Calculated properties

| Formula | Symmetry | Functional | Computed functional's gap in the rutile form [eV] |
|---|---|---|---|
| CaH$_{2}$ (calcium hydride) | Fm$\bar{3}$m, #225 | the relaxation of a second structure type (r2SCAN) | 3.32 |